Computed values

Formula & Space group & Method & Compression modulus [GPa] \\
\hline
Be2CdSTe2 & C222, orthorhombic & PET-OMAD-S (machine-learned potential) & 63 \\
PtNiSi (platinum nickel silicide) & P3m1, trigonal & hybrid DFT (HSE06) & 184 \\
Sc5Al2N7 (scandium aluminum nitride) & R-3m, rhombohedral & PET-OMAD-S (machine-learned potential) & 219 \\
La-Au-Pd compound LaAuPd2 & R3m, rhombohedral & DFT (PBEsol) & 94 \\
CN2Ti3 & I4/mmm, tetragonal & PET-OMAD-S (machine-learned potential) & 268 \\
IIrTe & P3m1, trigonal & rev-vdW-DF2 & 35 \\
K3BiTe4 (potassium bismuth telluride) & I-43m, cubic & DFT (PBEsol) & 13 \\
MgAu2ZnSn & P3m1 & hybrid DFT (HSE06) & 79 \\